Calculated properties

At the r2SCAN+rVV10 level, InAlN2 in Pna21 (no spin) shows a ρ of 5.57 g/cm^3 and a cohesive energy (E_coh) of 4.90 eV atom⁻¹.
At the PBEsol+DMFT at 600 K with a fixed double counting, paramagnetic level, cubic CFe₂Ti₂ in Fd3̄m, no. 227 (double counting: fixed, bands: pbesol, kelvin: 600) shows an energy gap from paramagnetic DMFT of 0.0 eV, a DMFT mass renormalization of 2.17, a linear specific-heat coefficient γ (DMFT, per f.u.) of 33.9 mJ/(mol K²), a max. long-lived local moment m_z (DMFT, PM phase) of 1.13 μ_B and a maximum instantaneous local moment along a single axis (DMFT) of 2.11 μ_B.
As measured, GeSe2 (layered, α-GeS2 type, P21/c) has a density of 4.39 g/cm³. As measured, GeSe2 (phase not stated) has a cohesive energy of 3.14 eV per atom (heats of formation). At the r2SCAN+rVV10 level, beta-GeSe2 in P21/c (no spin) shows a ρ of 4.34 g/cm^3 and a cohesive energy (E_coh) of 3.45 eV atom⁻¹.
According to r2SCAN+rVV10, the (121) face of orthorhombic cobalt dibromide (CoBr₂) in Pnnm, no. 58 has a γ_surf of 0.30 J m⁻².
At the DFT (r2SCAN) level, PrH3 in Pmmn (remark: 4f levels left out) shows a calculated VBM–CBM gap of 1.50 eV.
At the DFT (r2SCAN) level, orthorhombic CuHfKS₃ in Cmcm, no. 63 shows a magnetization M of 0.00 μB per atom.
According to hybrid DFT (HSE06), monoclinic O₅RuSr₃ in C2/c, no. 15 has a calculated VBM–CBM gap of 1.91 eV.
At the r2SCAN+rVV10 level, HfSnMoTe6 in P1 shows a cell volume per atom of 30.2 Å³ per atom.
According to DFT (r2SCAN), triclinic Al₃FeRb₂ in P1̄, no. 2 has a ΔE_f of -0.07 eV atom⁻¹.
At the DFT (r2SCAN) level, cubic Hf₁₂Ir₄₉Re₃ in Fm3̄m, no. 225 shows a ΔE_f of -0.68 eV atom⁻¹.
At the DFT (r2SCAN) level, tetragonal CrGeNb in P4/nmm, no. 129 shows a cell volume per atom of 15.5 Å³ per atom.
According to rev-vdW-DF2, monoclinic PdS₃Si in C2/m, no. 12 has a magnetization M of 0.00 μB per atom.
According to r2SCAN+rVV10, NaZnBi6 in P21/m has a calculated VBM–CBM gap of 0.00 eV.
At the r2SCAN+rVV10 level, monoclinic CuO₆Sc₂Te in Cm, no. 8 shows a magnetization M of 0.00 μB per atom.
At the DFT (r2SCAN) level, monoclinic Ca₂Li₃O₆Sb in C2/m, no. 12 shows a ρ of 3.80 g/cm^3, a formation energy ΔE_cp relative to the most competing phases of 24 meV atom⁻¹ and a cohesive energy (E_coh) of 4.77 eV atom⁻¹.
According to DFT (r2SCAN), monoclinic La₂NbO₅ in P2₁/c, no. 14 has a cell volume per atom of 13.7 Å³ per atom.